[HSE06] triclinic CsAg2RuBr8 (space group P-1): calculated min. direct gap = 0.44 eV